DFT results

4H-carborundum (P6₃mc), substitutional Be on the C site, 4H polytype, charge +1, spin 3/2, on the quasi-cubic site of C, about C3v symmetry, nucleus: C with 4 Si at 1.85 to 1.90 Å, 3.09 Å from the atom with the most spin, mean of 3 alike by DD-PBE0 on HSE06 geometries (remark: this charge is never the stable one) → A_iso(¹³C) 6.67 MHz, ¹³C anisotropic hyperfine parameter b (A∥ = a + 2b) 2.24 MHz, local spin population from Voronoi analysis 0.064 electrons
diamond (carbon), substitutional Pt dopant, charge -1, spin 3/2, about Td symmetry, nucleus: C with 4 C at 1.54 Å, 4.62 Å from the atom with the most spin, mean of 4 alike by DD-PBE0 on HSE06 geometries → A_iso(¹³C) 2.48 MHz, ¹³C anisotropic hyperfine parameter b (A∥ = a + 2b) 0.13 MHz, local spin population from Voronoi analysis 0.002 electrons